First-principles data

Formula & Symmetry & System & Theory & Ionization energy [eV] \\
\hline
(110) ZnSnSbP surface & Cc & half a layer of Sb termination above Zn, from the bulk band edges & r2SCAN+rVV10 & 4.60 \\
lutetium ruthenium oxide (LuRu$_3$O$_9$) & P2$_1$/m & (100)-oriented surface, 2 O (out of 3 O) termination above 2 Ru, O, O (out of 3 O) and 2 O, from the bulk band edges & r²SCAN & 5.82 \\
lutetium tantalum oxide (LuTa$_3$O$_9$) & P2$_1$/m & (10-1)-oriented surface, 2 O termination above Lu and O, from the bulk band edges & HSE06 & 7.24 \\
BiSb3Te6 & R3m & (0001) surface, ending in Te over Sb, Te and Bi, from the bulk band edges & r2SCAN+rVV10 & 4.71 \\
hafnium sulfide (HfS$_2$) & P2$_1$/m & (100)-oriented surface, 2 S termination above Hf, from the bulk band edges & HSE06 & 6.48 \\
(210) cubic RbNiF$_3$ surface & Pm-3m & half a layer of RbF termination above NiF$_2$, from the bulk band edges & r2SCAN+U & 6.70 \\
(010) IrP$_3$O$_9$ surface & P-1 & half a layer of O termination above half a layer of Ir, half a layer of O and O, from the bulk band edges & r²SCAN & 7.92 \\
strontium aluminum arsenide (Sr$_3$Al$_2$As$_4$) & C2/c & (110)-oriented surface, Sr termination above As, from the bulk band edges & r2SCAN+rVV10 & 3.27 \\
(110) Mg(NH$_3$)(H$_5$BN)$_2$ surface & P2$_1$/c & half a layer of H termination above half a layer of H, HB, 2 H (out of H$_2$B), half a layer of N$_2$H$_4$, half a layer of H, half a layer of N$_2$H$_4$, B (out of H$_2$B), half a layer of H, 2 H, 2 H, MgN$_2$, half a layer of H and MgH$_2$, from the bulk band edges & r2SCAN+rVV10 & 6.78 \\
yttrium iridium oxide (Y$_5$Ir$_2$O$_{12}$) & C2/m & (001)-oriented surface, YO$_2$ termination above 2 O, from the bulk band edges & r²SCAN & 4.51 \\
magnesium nickel oxide (Mg$_2$NiO$_3$) & C2/m & (10-1)-oriented surface, Mg$_2$NiO$_3$ termination above Mg$_2$NiO$_3$, from the bulk band edges & HSE06 & 5.74 \\
bonshtedtite (Na$_3$Fe(CO$_3$)(PO$_4$)) & - & (010)-oriented surface, half a layer of Na termination above O, from the bulk band edges & r2SCAN+U & 3.74 \\
potassium beryllium fluoride (K$_2$BeF$_4$) & Pnma & (010)-oriented surface, F termination above K$_2$BeF$_2$, from the bulk band edges & HSE06 & 9.47 \\
MgZnSe2 & Pmn21 & (122) surface, ending in MgZnSe2 over MgZnSe2, from the bulk band edges & r2SCAN+rVV10 & 6.15 \\
(101) rutile-type MnF$_2$ surface & - & F termination above Mn, from the bulk band edges & HSE06 & 7.14 \\
calcium bismuth fluoride (CaBi$_2$F$_{12}$) & P-1 & (001)-oriented surface, F termination above F and BiF, from the bulk band edges & r2SCAN+rVV10 & 11.09 \\